* CsCr₅Se₈ (C2/m): r²SCAN shortest Cr–Se bond length 2.48 Å, shortest Cs–Se bond length 3.62 Å
* C₁₄H₁₄BrNO₃ (P1̄): r2SCAN+rVV10 shortest H–N bond length 1.02 Å, shortest C–H bond length 1.08 Å, shortest C–O bond length 1.22 Å, smallest carbon–carbon separation d_min 1.36 Å, shortest C–Br bond length 2.03 Å
* VW4Mo3 (Immm): r²SCAN shortest V–Mo bond length 2.71 Å, shortest V–W bond length 2.71 Å, shortest W–Mo bond length 2.71 Å
* Cs₂CePmSe₄ (P2/m): r2SCAN+rVV10 shortest Pm–Se bond length 2.96 Å, shortest Ce–Se bond length 2.99 Å, shortest Cs–Se bond length 3.58 Å
* TiWCo₄ (F4̄3m): r²SCAN smallest cobalt–cobalt separation d_min 2.35 Å, shortest Ti–Co bond length 2.76 Å, shortest W–Co bond length 2.76 Å
* Sc₂RhPt₉ (P4/mmm): r²SCAN smallest platinum–platinum separation d_min 2.78 Å, shortest Rh–Pt bond length 2.78 Å, shortest Sc–Pt bond length 2.80 Å
* Zr₆ON (P3̄1c): r²SCAN shortest Zr–N bond length 2.25 Å, shortest Zr–O bond length 2.29 Å
* Rb₂KGaAs₂ (Ibam): r2SCAN+rVV10 shortest Ga–As bond length 2.55 Å, shortest K–As bond length 3.26 Å, shortest Rb–As bond length 3.37 Å
* CrMnRuGe (F4̄3m): r²SCAN shortest Cr–Mn bond length 2.60 Å, shortest Mn–Ru bond length 2.60 Å, shortest Ru–Ge bond length 2.60 Å
* Y₂Au₁₂Si₇ (P3̄): r²SCAN shortest Au–Si bond length 2.41 Å, shortest Y–Au bond length 3.15 Å
* TlIn5I6 (C2/m): r2SCAN+rVV10 shortest In–I bond length 3.43 Å, shortest Tl–I bond length 3.46 Å
* Be₃AlH₉ (Cc): r²SCAN shortest Be–H bond length 1.41 Å, shortest Al–H bond length 1.69 Å